First-principles data

A (11-20)-oriented surface of intermetallic Rh₂Sn₃ in P6₃/mmc (4.2 Å thick film) was studied in hybrid DFT (HSE06), where its density of states within about 0.2 eV of the Fermi energy equals 0.665 states/eV per atom. A (001)-oriented surface of intermetallic Au₈InSn₂ in C2/m (6.4 Å thick film) was studied in hybrid DFT (HSE06), where its density of states within about 0.2 eV of the Fermi energy equals 0.321 states/eV per atom. Within rMS-RPBEl, intermetallic SrMgPt₂Zn in I-4m2 is found to have a density of states within about 0.2 eV of the Fermi energy of 0.364 states/eV per atom. A (110)-oriented surface of intermetallic Mg₃ZnAl in C2/m (16.7 Å thick film) was studied in DFT-PBEsol, where its density of states within about 0.2 eV of the Fermi energy equals 0.408 states/eV per atom. A (100)-oriented surface of BaCuCrAs₂ (barium copper chromium arsenide) in I-4m2 (6.1 Å thick film) was studied in HISS, where its density of states within about 0.2 eV of the Fermi energy equals 0.202 states/eV per atom and its maximum local spin moment equals 3.523 μ_B. Within r2SCAN+rVV10, a (001)-oriented surface of intermetallic FeZn₂ in Cmcm (4.2 Å thick film) (remark: doubtful) is found to have a density of states within about 0.2 eV of the Fermi energy of 0.593 states/eV per atom. Within HSEsol, intermetallic NbRhNi in Amm2 is found to have a density of states within about 0.2 eV of the Fermi energy of 0.392 states/eV per atom. Within LDA+SOC, a (11-20)-cut slab of BaGeAs (ca. 9 Å thick) is found to have a density of states within about 0.2 eV of the Fermi energy of 0.365 states/eV per atom.